DFT results

monoclinic C3H6Br2Cu2N6 in P21/m; r²SCAN+rVV10; average QTAIM atomic volume of Cu: 13.6 Å3; average QTAIM atomic volume of C: 4.7 Å3; average QTAIM atomic volume of N: 15.6 Å3; average QTAIM atomic volume of H: 3.3 Å3; average QTAIM atomic volume of Br: 31.9 Å3
hexagonal RaZn(CO3)F2 in P63/m; DFT-HSE06; computed bandgap: 6.8 eV
orthorhombic Mg2CdTeSe2 in Cmc21; r²SCAN+rVV10; modulus of rigidity: 14.9 GPa; modulus of elasticity: 40.4 GPa; Poisson coefficient: 0.36; mass per unit volume: 4.28 g/cm^3; bulk modulus under hydrostatic loading: 47.3 GPa; universal elastic anisotropy index: 0.20
trigonal Rb3Ag2HgBr9 in P-3m1; r²SCAN+rVV10; volume per atom: 31 Å³ per atom